Simulation summary

Y₄IrAg₃ in P4/mmm by PET-OMat-S (machine-learned potential) (remark: without LO-TO splitting) → highest Γ-point phonon frequency 174 cm⁻¹
BeCu₂SnTe₄ in I-4, arsenic substitutional on tellurium, 1 of 16 replaced by r2SCAN meta-GGA → unit-cell edge length a 5.975 angstrom, c lattice constant 11.93 angstrom, average bond length at the dopant site (4 nearest neighbors) 2.395 angstrom, change in average atomic volume -1.667 %
Pd₆CuGa in P4/mmm, neutral palladium-on-gallium antisite, 32-atom host supercell, chemical potentials taken from the elemental phases by DFT (PBEsol) → formation energy E_f 1.49 eV
Mg3Pb4S3Se4 in R3m, Sn substituting for Pb (site 2 of 4), 25% Sn by rSCAN → theoretical largest Eg near the Fermi energy 0.435 eV, theoretical gap between the highest occupied and lowest unoccupied levels 0.435 eV
cesium magnesium iodide in P6₃/mmc, sulfur substitutional on iodine, 1 of 18 replaced by PBEsol+SOC → M_tot per cell 0.970 Bohr magnetons, maximum local spin moment 0.404 Bohr magnetons, magnitude of the largest atomic orbital magnetic moment 0.016 Bohr magnetons
Sc₆PtBi₂ in P31m, neutral platinum-on-bismuth antisite, 27-atom host supercell, chemical potentials taken from the elemental phases by PET-OMAD-S (machine-learned potential) → formation energy E_f -0.22 eV
Rb₃NbSe₃Te in R3m, neutral rubidium interstitial, periodic cell with 32 atoms by r2SCAN meta-GGA → maximum atomic displacement in the host lattice 1.201 angstrom
HfSnPtSe₆, neutral hafnium-on-tin antisite in a sheet, periodic cell with 36 atoms by rev-vdW-DF2 → theoretical largest Eg near the Fermi energy 0.897 eV, theoretical gap between the highest occupied and lowest unoccupied levels 0.897 eV
AuAsO₄(100) surface in I-4, t_film = 9.0 Å by PBEsol+D3(BJ) → theoretical bandgap energy 1.53 eV
Au₃Ag₃In₂ in P3m1 by DFT (PBEsol) → electronic density of states near the Fermi level (within about 0.4 eV) 0.328 states/eV per atom
AgBi₂S₃Cl(010) surface in P2₁/m, t_film = 7.9 Å by HSE06@PBE → theoretical bandgap energy 1.89 eV
SrPtIn in P31m, cadmium substitutional on indium, 1 of 9 replaced by HSE06 hybrid DFT → electronic density of states near the Fermi level (within about 0.4 eV) 0.414 states/eV per atom